DFT results

DFT-HSE06 run on Sm3ReO7 in Amm2 (remark: 4f levels left out) finished: theoretical Eg^dir = 1.79 eV
GW (G0W0@r²SCAN) run on trigonal La3Ga3Al2SnO14 in P321, no. 150 finished: theoretical Eg^dir = 6.34 eV, quasiparticle renormalization factor Z at the VBM = 0.77, spectral weight of the quasiparticle peak at the CBM = 0.84, theoretical band gap with SOC = 6.25 eV, theoretical direct gap Eg,dir with spin-orbit coupling included = 6.35 eV
r²SCAN+rVV10 run on monoclinic C8H16FeN4Na2O4S2 in P21/c, no. 14 finished: theoretical Eg^dir = 3.35 eV
r²SCAN+rVV10 run on K2BaCdBiSb in Pmc21 finished: theoretical Eg^dir = 0.30 eV, theoretical band gap with SOC = 0.00 eV
DFT-HSE06 run on monoclinic C7H2N4O4 in P21/c, no. 14 finished: theoretical Eg^dir = 2.23 eV, theoretical band gap with SOC = 2.19 eV
DFT-HSE06 run on monoclinic Rb2Cr2US6 in C2/m, no. 12 finished: theoretical Eg^dir = 1.89 eV
DFT-HSE06 run on tetragonal Nd2NiO4 in P42/ncm, no. 138 (remark: 4f levels left out) finished: theoretical Eg^dir = 3.91 eV
r²SCAN+rVV10 run on tetragonal Na3Ag2Br5 in I4/mmm, no. 139 finished: theoretical Eg^dir = 3.23 eV
r²SCAN+rVV10 run on monoclinic K2IrBr4F2 in C2/m, no. 12 finished: theoretical Eg^dir = 0.38 eV
DFT-HSE06 run on trigonal Ba3YbNb2O9 in P-3m1, no. 164 finished: theoretical Eg^dir = 0.53 eV
DFT-HSE06 run on triclinic C22H18N4O2 in P-1, no. 2 finished: theoretical Eg^dir = 2.46 eV, theoretical band gap with SOC = 2.43 eV
DFT-HSE06 run on monoclinic LiCuCrF6 in C2/c, no. 15 finished: theoretical Eg^dir = 3.87 eV